DFT results

formula; functional; E_triplet − EGS [eV]
strained hexagonal BN (ε = (−1, −1)%) with C impurities at (0,0), (0,1) and (1,1) on the boron sublattice and at (0,0), (1,0) and (1,1) on the nitrogen sublattice; ΔSCF with r²SCAN; 1.35